{"compound": "Co8Si", "space_group": "I4/mmm", "system": "(211) surface", "method": "DFT (r2SCAN)", "work function [eV]": 4.43}